We ran HSE06 + spin-orbit coupling on GaAs0.5Sb0.5/In0.25Al0.75As0.875Sb0.125 on InP(001) and found that its conduction band discontinuity ΔE_c (positive if higher in In0.25Al0.75As0.875Sb0.125) is 0.318 eV, its valence band discontinuity ΔE_v (positive if higher in GaAs0.5Sb0.5) is 0.596 eV, its calculated E_g(GaAs0.5Sb0.5) is 0.741 eV and its calculated E_g(In0.25Al0.75As0.875Sb0.125) is 1.66 eV.

We ran r2SCAN+rVV10 on a vertical GaSe/GeH heterostructure of monolayers and found that its areal binding energy is 8.19 meV/Å², its interlayer separation is 2.77 Å and its interfacial dipole shift is -0.0178 eV.

When an I4_1/amd ScPO4 (100)/P4_2/mnm TiO2 (110) junction is calculated with r2SCAN+rVV10, the W_sep is 0.441 J/m2, the smallest cross-interface atomic separation is 2.10 Å and the interface dipole (ID) is -0.429 eV.

When a Fm-3m NaCl (110)/Im-3 IrP3 (110) junction, lattice match 2 is calculated with r2SCAN+rVV10, the W_sep is 0.781 J/m2, the smallest cross-interface atomic separation is 2.53 Å and the interface dipole (ID) is -1.16 eV.

We ran r2SCAN+rVV10 on a Pm-3m TlCl (100)/R-3m KSmS2 (10-14) junction and found that its W_sep is 0.238 J/m2, its smallest cross-interface atomic separation is 3.08 Å and its interface dipole (ID) is -0.128 eV.

We ran r2SCAN+rVV10 with HSE06 band edges on P42/mnm MoO2(001) on Fd-3m Y2Ti2O7(100) (remark: this method failed a lab check: a barrier's change between two metals on one substrate) and found that its n-type Schottky barrier height is 0.431 eV and its p-type Schottky barrier height is 4.07 eV.

When BaGe (Cmcm) is calculated with DFT-r2SCAN, the crystallographic density D_x is 5.27 g/cm³, the signed distance to the hull of all other phases (positive above) is -30 meV atom⁻¹, the cohesive energy per atom is 3.67 eV atom⁻¹ and the Fermi-level density of states is 0.22 per eV per atom.

When Cr(110) on Ti-ended Ti3AlC2(0001) (312 MAX structure) is calculated with r2SCAN+rVV10, the W_sep is 4.22 J/m2, the work of adhesion (capped at twice the metal surface energy) is 4.22 J/m2 and the interface spacing is 2.44 Å.

We ran r2SCAN+rVV10 on a Pm-3m Pd3Sn (100)/Pnma SrZrO3 (010) junction and found that its smallest cross-interface atomic separation is 2.19 Å and its interface dipole (ID) is 0.938 eV.

We ran r2SCAN+rVV10 with HSE06 band edges on Fm-3m NaBr(100) on F-43m GaSb(110) and found that its valence band discontinuity ΔE_v (positive if higher in NaBr) is -3.19 eV and its conduction band discontinuity ΔE_c (positive if higher in NaBr) is 1.53 eV.

We ran r2SCAN+rVV10 on ScCuSn (P63mc) and found that its crystallographic density D_x is 6.67 g/cm³, its signed distance to the hull of all other phases (positive above) is 12 meV atom⁻¹, its cohesive energy per atom is 4.55 eV atom⁻¹ and its Fermi-level density of states is 0.15 per eV per atom.

When Fd-3m MgAl2O4(111) on R-3m Sr3V2O8(0001) is calculated with r2SCAN+rVV10, the W_sep is 2.73 J/m2, the smallest cross-interface atomic separation is 1.85 Å and the interface dipole (ID) is 0.876 eV.